First-principles data

1. addition reaction VOCl3 + Si2H6 → V(SiH3O)(SiH3)Cl3 in the gas phase: r²SCAN-D4//ωB97X-D3(BJ) (remark: not checked against measurements; a species has a lower, rearranged form) 298 K reaction enthalpy -1.5 kJ/mol
2. bare β-Si3N4(0001), reaction Ti(NMe2)4 → Ti(NMe2)3* + NMe2* (dissociative adsorption), 1.50 nm² surface cell: r²SCAN+rVV10 (remark: so low a frequency is only rough) lower limit of the transition-state imaginary vibrational frequency 70 1/cm
3. zircon-type HfSiO4, P–Si defect pair (P_Si–Si_Hf), most favourable atomic arrangement for each defect charge: DD-r²SCAN (remark: the supercell may bias an open shell's anisotropy; not checked against measurements) biaxial strain coefficient of the formation energy, (001) plane, tensile strain positive, charge state q = 0 42 meV/%, strain derivative of the defect formation energy for uniaxial stress along [100] (tensile strain positive), charge state 0, minimum over defect orientations -30 meV/%, rate of change of the formation energy with uniaxial-stress tensile strain along [100], q = 0, highest value over orientations 70 meV/%
4. interstitial H near the Ge(001)/GeO2 interface, within amorphous GeO2, 0.3 Å off interface 1, attached to 1 O in charge state q = +1, to 1 Ge in charge state q = -1: r2SCAN (remark: one site in one model; includes a wider rearrangement of the stack; the H stays a proton, with its electrons on the stack's own atoms; not converged with the cell's size; the same calculation in HSE06 missed its lab check) Hubbard U of the defect level, U_eff, with q = 0 as the middle charge state -0.98 eV
5. H/Ge(100)-(2×1) with H-Ge-Ge-H dimers, etch step (*Ge)Ge(OH)3 + H2O(g) + NH3(g) → *GeH + Ge(OH)4(g) + NH3(g) (H2O breaking the last Ge-Ge back bond, with NH3 as the proton's relay; once the site has reacted with 2 H2O), 1.28 nm² supercell: r²SCAN+rVV10 (remark: may include the relief of strain in an etched pit) d(Ge–H) of the new bond in the product 1.54 angstrom
6. cleavage of SiH3CH3* into SiH2CH3* + H* on a CoSi2(111) slab terminated by Si and pre-covered by 0.7 iPr-dad per nm², 1.49 nm² cell, iPr-dad: 1,4-diisopropyl-1,4-diazabutadiene: optB88-vdW//rev-vdW-DF2 (remark: the same calculation in rev-vdW-DF2 missed its lab check on clean surfaces' barriers; DFT didn't follow the whole path; an earlier saddle may be higher; the clean surface's cell may differ in width) ΔETS relative to the clean surface (gas-phase reference for both) -0.38 eV
7. Nb adatom on bare AlN(10-10): r²SCAN+rVV10 (remark: functionals disagree on its spin) closest N separation at the energetically most favourable adsorption site 2.15 angstrom, vertical distance above the outermost atom of the clean surface, at the minimum-energy site 1.61 angstrom, Bader charge at the preferred adsorption site 0.41 e, unsigned Hirshfeld spin moment of the adatom in its ground-state adsorption site 2.25 Bohr magnetons
8. alpha-quartz SiO2 (P3221), N on O's site next to Zr on Si's site, charge +1, atom: Zr with 6 O at 1.91 to 2.66 Å and 1 N at 2.06 Å, part of the defect: r2SCAN ground-state partial charge on zirconium from Bader analysis 2.57 e
9. Ta(CH3O)(NH2)* dissociation to Ta(CH3O)(NH)* + H* over ε-TaN(10-11) with N termination: rev-vdW-DF2 (remark: the barrier may be too low, as DFT didn't follow the whole path) nitrogen-hydrogen distance in the activated complex (bond being broken) 1.34 angstrom, magnitude of the TS imaginary frequency with the slab atoms held fixed 1298 1/cm, net charge on the adsorbate at the saddle point (Bader partitioning) -0.03 e, zero-point energy correction to the forward activation energy -0.17 eV
10. amorphous HfO2 with 6.7 OH per nm², surface Hf atom (bonded to 6 O, and to Cl of the adsorbate; 3.1 Å below the adsorbate-free surface's top heavy atom) beside intact adsorbed InCl3, coverage 0.84 per nm²: HSE06 ΔSCF on r²SCAN+rVV10 geometries (remark: its lab check passed, but had no case like this; one small patch, and a learned potential made the glass; its calibration, in a metal, may not carry over; less sure for a transition metal in a compound) binding energy Eb of the hafnium 4f7/2 level with respect to the vacuum level of the surface without adsorbates (calibrated to one measured line) 21.18 eV
11. reaction Ir(CH2CHCHCH2)(Cp)* → Ir(CH2CHCCH2)(Cp)* + H* on Ir(211) precovered with 5.5 H per nm², 1.82 nm² surface supercell: rev-vdW-DF2 carbon-hydrogen distance in the activated complex (bond being broken) 1.32 angstrom, magnitude of the TS imaginary frequency with the slab atoms held fixed 366 1/cm, net charge on the adsorbate at the saddle point (Bader partitioning) 0.28 e, zero-point energy correction to the forward activation energy -0.15 eV
12. tetragonal Ru2Al3 (I4/mmm), randomly distributed Ru_Al substitutional defects, 3.0 per 100 lattice sites, i.e. 5% of the Al sublattice, ferromagnetic initialization, static lattice, directionally averaged: PBEsol + Kubo-Greenwood (remark: over 15% unsure, as the sampled cells differ; relaxed without spin) single-spin-channel residual resistivity ρ0 (spin parallel to the initial magnetisation) 240 uOhm cm, spin-down residual resistivity (spin antiparallel to the initial moments) 230 uOhm cm